Calculations on the (010) surface of Sn2P2S6 (Pc) (ending in half a plane of S over half a plane of S and SnP, from the bulk band edges) with HSE06 yield an electron affinity of 3.6 eV.
With r2SCAN, we obtain for cubic NiAlCr4S8(110) (#216) (outermost layer S (out of CrS2), subsurface CrS (out of CrS2), NiAlCr2S4 and CrS2) a moment within spheres of topmost atoms (Cr) of 2.67 μB and a moment within spheres of topmost atoms (Ni) of 0.80 μB.
Calculations on the (O_As + Ga_As) complex in zinc-blende gallium(III) arsenide (#216) with HSE06 (remark: the host may rearrange around O_As(-1)) yield a binding energy (positive if they attract) (Fermi level at the conduction band's bottom) of 0.10 eV.
With r2SCAN, we obtain for monoclinic AgGeSiP3(001) (#8) (outermost layer Ag, subsurface P) a work function of 5.1 eV.
With r2SCAN with HSE06 band edges, we obtain for the Al_Li defect in orthorhombic K2LiAlP2 (#72) a transition level above valence band (+2/+1) of 1.86 eV, a transition level below conduction band (+2/+1) of 0.79 eV, a transition level above valence band (+1/0) of 2.33 eV and a transition level below conduction band (+1/0) of 0.32 eV.
Calculations on tetragonal TiTaC2(001) (#123) (outermost layer TiC, subsurface TaC and, on the other side, outermost layer TaC, subsurface TiC) with r2SCAN yield a mean surface energy of 1.74 J/m² and a mean tensile surface stress averaged over directions of 3.8 N/m.
With HSE06, we obtain for tetragonal Ca5TeSe4(110) (#87) (outermost layer CaSe, subsurface CaSe and CaSe, from the bulk band edges) an ionization energy of 5.0 eV.
Calculations on monoclinic V2Te9(110) (#15) (outermost layer 2 Te, subsurface V, from the bulk band edges) with r2SCAN+rVV10 yield an ionization energy of 5.1 eV.
With r2SCAN with HSE06 band edges, we obtain for interstitial O in La3GaO6 (Cmc21) (remark: further charges may be stable) a unpaired electrons (charge +2) of 0.00, a unpaired electrons (charge +1) of 1, a unpaired electrons (charge 0) of 0.00 and a unpaired electrons (charge -2) of 0.00.
Calculations on the Sc_i defect in rhombohedral ScInS2 (#166) with r2SCAN with HSE06 band edges (remark: further charges may be stable) yield a transition level above valence band (+3/+1) of 0.29 eV and a transition level below conduction band (+3/+1) of 0.54 eV.
With HSE06, we obtain for the Al_Hf defect in orthorhombic LaCuHf2N4 (#63) a transition level above valence band (0/-1) of 0.00 eV and a transition level below conduction band (0/-1) of 1.01 eV.
With r2SCAN, we obtain for tetragonal CaCo2Ge2(101) (#139) (outermost layer a half-occupied layer of Ca, subsurface Co) an outer atoms move out from slab middle (Ca) of -0.17 Å.
Calculations on the V_O defect in spinel dimagnesium silicate with r2SCAN with HSE06 band edges yield a transition level above valence band (+1/0) of 3.57 eV, a transition level below conduction band (+1/0) of 3.41 eV, a transition level above valence band (0/-1) of 6.82 eV and a transition level below conduction band (0/-1) of 0.16 eV.
Calculations on the (010) surface of Gd2W4O15 (P-1) (ending in O over O and W, from the bulk band edges) with HSE06 yield an ionization energy of 8.8 eV.
With r2SCAN+rVV10, we obtain for Ba6Bi3O2 (I4/mmm) a states at Fermi level with spin-orbit coupling of 0.36 per eV per atom.
Calculations on Se on Br's site in CsNb4Br11 (Pmma) (site 4j at 0.09 0.5 0.22) with r2SCAN+rVV10 with HSE06 band edges yield a unpaired electrons (charge +1) of 0.00, a unpaired electrons (charge 0) of 1 and a unpaired electrons (charge -1) of 0.00.
Calculations on interstitial Sr diffusion in monoclinic SrGa4O7 (#15) (ion charge: 2, path: the easiest) with HSE06 on a learned potential's paths yield a migration barrier of 0.50 eV.
Calculations on the (0001) surface of HfZr3N4 (R-3m) (ending in half a plane of Zr over N, Zr and N) with r2SCAN yield a surface energy of 2.9 J/m².
Calculations on Se on Zn's site in Mg3ZnSe4 (P-43m) with HSE06 yield a transition level above valence band (+2/+1) of 0.41 eV, a transition level below conduction band (+2/+1) of 2.84 eV, a transition level above valence band (+1/0) of 0.82 eV, a transition level below conduction band (+1/0) of 2.43 eV, a transition level above valence band (0/-1) of 2.30 eV and a transition level below conduction band (0/-1) of 0.95 eV.
Calculations on monoclinic C6H8ClCuN2(100) (#15) (outermost layer 2 H, subsurface H, from the bulk band edges) with HSE06 yield an ionization energy of 4.6 eV.
Calculations on monoclinic Ca5Rh2(110) (#15) (outermost layer Ca, subsurface Rh) with r2SCAN yield a work function of 2.7 eV.
Calculations on rhombohedral La3ScO6(01-12) (#148) (outermost layer O (out of LaO2), subsurface LaO (out of LaO2) and La) with r2SCAN yield a surface energy of 1.2 J/m².
With r2SCAN, we obtain for interstitial Br diffusion in zinc-blende ZnS (+1 charge state) (remark: this method missed its lab check) a migration barrier (in all three dimensions) of 0.85 eV.
Calculations on interstitial Si diffusion in zinc-blende ZnTe (neutral) with RPA+ on r2SCAN's orbitals (remark: this method missed its lab check) yield a migration barrier (in all three dimensions) of 0.61 eV.
With r2SCAN, we obtain for tetragonal Fe6AlSi(100) (#123) (outermost layer Fe2AlSi, subsurface 4 Fe) a work function of 4.6 eV.
With r2SCAN, we obtain for a randomly mixed alloy of In0.75Dy0.25TaO4 (#13) a mean nearest neighbour distances (In–O) of 2.18 Å and a mean nearest neighbour distances (Dy–O) of 2.26 Å.
With r2SCAN+U, we obtain for Al and Ni on each other's sites in NiAl2O4 (P4122) (charge: 0) an energy to exchange two nearby atoms of 0.47 eV.
With r2SCAN, we obtain for orthorhombic CrNiB3(010) (#63) (outermost layer Ni, subsurface B) a work function of 5.0 eV.
With r2SCAN+rVV10, we obtain for AgRh2F12 (P-1) a calculated layer band gap of 0.08 eV and a calculated layer least direct gap within one spin of 0.09 eV.
With r2SCAN, we obtain for orthorhombic Y2AgSe(010) (#63) (outermost layer Se, subsurface Y) a surface energy of 0.6 J/m².
Calculations on a randomly mixed alloy of CuAlS1.786Se0.214 (#122) with r2SCAN yield a formation energy of -0.9 eV per atom.
With r2SCAN, we obtain for a randomly mixed alloy of Sc3InN0.5C0.5 (#221) a formation energy of -1.0 eV per atom.